DFT results

r²SCAN gives ZrCo3Ga2 [P-3m1, trigonal] an elastic stiffness constant C11 of 274 GPa, an elastic stiffness constant C12 of 102 GPa, an elastic stiffness constant C13 of 91.4 GPa, an elastic stiffness constant C33 of 286 GPa, an elastic stiffness constant C44 of 70.6 GPa and an elastic stiffness constant C14 of 11.6 GPa.